Crystal; Symmetry; Functional; Near-Fermi-level density of states (DOS, window half-width ≈ 0.2 eV) [states/eV per atom]; Spin polarization ratio near the Fermi energy [%]; Maximum spin magnetic moment on a single atom [Bohr magnetons]
Al3PtFe2; P4/mmm, No. 123; PBEsol; 0.744; -40.80; 0.269